First-principles data

Q: What does RPBE-D3//r2SCAN+rVV10 give for AlMe2Cl adsorbed on bare monoclinic WO3(001) (coverage 0.92 per nm², intact) (remark: not checked against measurements; at best metastable, as a reacted form is lower in r2SCAN+rVV10)?
A: The E_ad with ½ E([AlMe2Cl]2) as the gas-phase reference is -0.56 eV.

Task: estimate the DFT-r2SCAN result for Mg incorporated on the Si sublattice paired with a H interstitial (Mg(Si)–H(i)) in beta-silicon nitride (charge -1, C1 symmetry, local vibrational mode: the highest of 3 found about its light atoms, mainly a stretch of N-H) (remark: further local modes may be missing; rough, as the stretch pulls hard on its neighbours).
Answer: harmonic frequency 2942 cm^-1, harmonic LVM frequency ω after D-for-H substitution at the defect 2149 cm^-1 and harmonic vibrational frequency with one ¹⁴N atom 1.04 Å from the defect's H replaced by ¹⁵N 2936 cm^-1